Calculated properties

LaAl3O6 (space group C2/c), holes
functional: r2SCAN + spin-orbit coupling
Seebeck coefficient at 600 K (doping 1e+18 per cm³): 741 μV/K
Seebeck coefficient at 600 K (doping 1e+19 per cm³): 543 μV/K
Seebeck coefficient at 600 K (doping 1e+20 per cm³): 346 μV/K
Seebeck coefficient at 600 K (doping 1e+21 per cm³): 156 μV/K

orthorhombic ZnSe₂O₅ (space group #60), electrons in the conduction band
functional: HSE06 + spin-orbit coupling
Seebeck coefficient at 600 K (doping 1e+18 per cm³): -635 μV/K
Seebeck coefficient at 600 K (doping 1e+19 per cm³): -437 μV/K
Seebeck coefficient at 600 K (doping 1e+20 per cm³): -243 μV/K
Seebeck coefficient at 600 K (doping 1e+21 per cm³): -79 μV/K